DFT results

According to r2SCAN+rVV10, one Cl2 molecule in Si27C18O45H54 model of organosilicate glass (SiCOH) with a methyl-to-silicon ratio of 2:3 (bottleneck of one cell, d(center–nearest atom) = 1.84 Å in the unperturbed host, guest–host d_min = 2.53 Å for Cl···H) (remark: the glass is a bond-switching model; for the intact gas, which may also react with the glass; a lower path may be missing) has a site-to-site jump distance across the barrier of 1.3 Å, a maximum host-atom displacement between the endpoints of the migration step of 1.2 Å, an ETS − E(shallower site) for that single hop at coarser settings of 0.01 eV and a ΔE‡ for that one hop from the deeper to the shallower site (coarser settings) of 0.14 eV.

According to r2SCAN+rVV10, one N2 molecule in amorphous SiO2 (densified) (in the ring of 9 Si and 9 O forming one cell's limiting constriction, whose centre lies 2.12 Å from the nearest atom of the undistorted network, shortest contact 2.42 Å for N···O) (remark: the glass is a bond-switching model) has a site-to-site jump distance across the barrier of 8.3 Å, a maximum host-atom displacement between the endpoints of the migration step of 0.6 Å, an ETS − E(shallower site) for that single hop at coarser settings of 0.92 eV and a ΔE‡ for that one hop from the deeper to the shallower site (coarser settings) of 1.92 eV.

According to r2SCAN+rVV10, one Xe atom in FSG (SiOF) with 7 at.% F (modeled as Si36F8O68) (at the bottleneck of one cell, in a ring of 10 Si and 10 O atoms, centered 1.17 Å from the nearest atom of the unperturbed glass, shortest contact Xe–F 2.80 Å) (remark: the glass is a bond-switching model) has a site-to-site jump distance across the barrier of 5.4 Å, a maximum host-atom displacement between the endpoints of the migration step of 0.4 Å, an ETS − E(shallower site) for that single hop at coarser settings of 1.57 eV and a ΔE‡ for that one hop from the deeper to the shallower site (coarser settings) of 1.79 eV.